DFT results

With PET-OMat-S (machine-learned potential), we obtain for AuTe2I (#51) (+2.4% biaxial strain in the (001) plane, other dimensions held) a strain energy of 8.440 meV/atom and a mean in-plane stress σ∥ (positive = tensile) of 1.642 GPa.
Calculations on Zn4S3O (P3m1) (+2% biaxial strain in the (0001) plane) with MACE-MPA-0 (machine-learned potential) yield a strain energy of 5.982 meV/atom and a mean in-plane stress σ∥ (positive = tensile) of 2.528 GPa.
With GGA-PBE, we obtain for hafnium vanadium nitride (HfVN2) (#123) (-3.6% uniaxial strain along [100]) (remark: not the ground state; doubtful) a strain energy of 16.52 meV/atom.
With GGA-PBE, we obtain for copper indium aluminum sulfide (CuInAl4S8) (#160) (-1.5% biaxial strain in the (11-20) plane, other dimensions held) a strain energy of 5.688 meV/atom and a mean in-plane stress σ∥ (positive = tensile) of -3.218 GPa.
With GGA-PBEsol, we obtain for ordered Sn0.25Si0.25Ge0.5 (#115) (+2.4% uniaxial strain along [001]) a strain energy of 2.735 meV/atom and a σ (uniaxial, tension positive) of 1.347 GPa.
Calculations on AlGaAs2 (P-4m2) (+1.6% biaxial strain in the (001) plane, other dimensions held) with GGA-PBEsol yield a strain energy of 5.441 meV/atom and a mean in-plane stress σ∥ (positive = tensile) of 2.403 GPa.
Calculations on orthorhombic PtSi (Pnma) (-1% biaxial strain in the (001) plane) with PET-OMAD-S (machine-learned potential) yield a strain energy of 2.655 meV/atom and a mean in-plane stress σ∥ (positive = tensile) of -2.883 GPa.
Calculations on MoSeS (molybdenum sulfoselenide) (#164) (-0.5% uniaxial strain along [11-20]) with rev-vdW-DF2 yield a strain energy of 0.322 meV/atom and a σ (uniaxial, tension positive) of -0.954 GPa.
Calculations on titanium niobium nitride (Ti2Nb3N5) (#166) (-0.5% biaxial strain in the (11-20) plane) with MACE-MPA-0 (machine-learned potential) yield a strain energy of 0.735 meV/atom and a mean in-plane stress σ∥ (positive = tensile) of -2.286 GPa.
Calculations on KNbO3 (Amm2) (-2.25% biaxial strain in the (100) plane, other dimensions held) with r²SCAN (remark: doubtful: it includes the strain energy of another functional's geometry) yield a strain energy of 22.58 meV/atom.
Calculations on Ba2NdSbO6 (#148) (-2.4% uniaxial strain along [0001]) with CHGNet 0.3.0 (machine-learned potential) yield a strain energy of 3.329 meV/atom and a σ (uniaxial, tension positive) of -2.635 GPa.
With PET-MAD-S 1.6 (machine-learned potential), we obtain for ordered Ge1.5Si1.5N4 (#9) (+4.5% shear strain between [010] and [001]) a strain energy of 7.718 meV/atom and a shear stress of 4.838 GPa.
Calculations on V5B2Si (#140) (+1% uniaxial strain along [001]) with MACE-MPA-0 (machine-learned potential) yield a strain energy of 1.134 meV/atom and a σ (uniaxial, tension positive) of 3.175 GPa.
Calculations on LaAgZn intermetallic (#187) (+2% uniaxial strain along [11-20]) with PET-MAD-S 1.6 (machine-learned potential) yield a strain energy of 1.095 meV/atom and a σ (uniaxial, tension positive) of 0.763 GPa.
Calculations on Ge4Si (Imma) (-1% biaxial strain in the (010) plane) with GFN1-xTB (tight binding) yield a strain energy of 2.044 meV/atom and a mean in-plane stress σ∥ (positive = tensile) of -1.341 GPa.
Calculations on HfTiO4 (Pmn21) (-3% uniaxial strain along [010]) with CHGNet 0.3.0 (machine-learned potential) yield a strain energy of 1.817 meV/atom and a σ (uniaxial, tension positive) of -1.008 GPa.
With MACE-MPA-0 (machine-learned potential), we obtain for Co2RhNiP2 (P-62m) (+1% uniaxial strain along [0001]) a strain energy of 0.459 meV/atom and a σ (uniaxial, tension positive) of 1.303 GPa.
Calculations on HgIn intermetallic (#166) (+2.4% biaxial strain in the (0001) plane) with PET-OMAD-S (machine-learned potential) yield a strain energy of 2.686 meV/atom and a mean in-plane stress σ∥ (positive = tensile) of 0.688 GPa.
Calculations on GaAlNP (#156) (-2% biaxial strain in the (0001) plane) with GGA-PBE yield a strain energy of 9.807 meV/atom and a mean in-plane stress σ∥ (positive = tensile) of -5.054 GPa.
Calculations on BaSrTi2O6 (Amm2) (+3% biaxial strain in the (001) plane) with r²SCAN yield a strain energy of 23.51 meV/atom and a mean in-plane stress σ∥ (positive = tensile) of 9.469 GPa.
With GGA-PBEsol, we obtain for a sheet of H2CdO2 (-2% biaxial strain in its plane) a strain energy of 4.422 meV/atom and an average in-plane stress (tensile positive) of -1.450 N/m.
With PET-OMat-S (machine-learned potential), we obtain for Ga2AlInO6 (R3) (-1% biaxial strain in the (0001) plane) a strain energy of 2.806 meV/atom and a mean in-plane stress σ∥ (positive = tensile) of -4.361 GPa.
With GGA-PBE, we obtain for ordered Sn0.0625Si0.25Ge0.6875 (#6) (+2% biaxial strain in the (010) plane, other dimensions held) a strain energy of 9.045 meV/atom and a mean in-plane stress σ∥ (positive = tensile) of 2.907 GPa.
Calculations on cubic double perovskite CoPb2TeO6 (+1% biaxial strain in the (001) plane) with PET-OMat-S (machine-learned potential) (remark: not the ground state) yield a strain energy of 1.096 meV/atom and a mean in-plane stress σ∥ (positive = tensile) of 1.386 GPa.
Calculations on diamond (carbon) (-1.5% biaxial strain in the (001) plane) with DFT-LDA yield a strain energy of 9.679 meV/atom and a mean in-plane stress σ∥ (positive = tensile) of -19.23 GPa.
With GGA-PBEsol, we obtain for cobalt nickel silicide (CoNiSi4) (#123) (-1.5% biaxial strain in the (001) plane) (remark: doubtful) a strain energy of 4.023 meV/atom.
Calculations on InBi (indium monobismuthide) (#216) (-2.4% biaxial strain in the (110) plane) with PET-OMat-S (machine-learned potential) yield a strain energy of 7.261 meV/atom and a mean in-plane stress σ∥ (positive = tensile) of -1.345 GPa.
Calculations on tantalum cobalt germanide (TaCo6Ge6) (#191) (+1% uniaxial strain along [1-100]) with MACE-MPA-0 (machine-learned potential) yield a strain energy of 0.891 meV/atom and a σ (uniaxial, tension positive) of 2.181 GPa.
Calculations on titanium(IV) oxide-II (+2% biaxial strain in the (100) plane, other dimensions held) with rigid-ion Morse (force field) yield a strain energy of 13.17 meV/atom and a mean in-plane stress σ∥ (positive = tensile) of 9.680 GPa.
Calculations on cubic SrVO3 (-1.5% biaxial strain in the (110) plane, other dimensions held) with PET-OMat-S (machine-learned potential) yield a strain energy of 6.589 meV/atom and a mean in-plane stress σ∥ (positive = tensile) of -6.155 GPa.
Calculations on potassium silver bromide (KAgBr2) (#164) (+1.5% biaxial strain in the (0001) plane, other dimensions held) with CHGNet 0.3.0 (machine-learned potential) yield a strain energy of 1.387 meV/atom and a mean in-plane stress σ∥ (positive = tensile) of 0.455 GPa.
Calculations on CsCl-type MnPd (-1% uniaxial strain along [001]) with PET-OMat-S (machine-learned potential) yield a strain energy of -0.099 meV/atom and a σ (uniaxial, tension positive) of 0.126 GPa.